Simulation summary

At the HSE06 level, LaPd (space group Cmcm, #63) shows a DOS near E_F (about ±0.2 eV) of 0.596 states/eV per atom and a mean magnitude of the group velocity on the Fermi surface of 5.703 10⁵ m/s.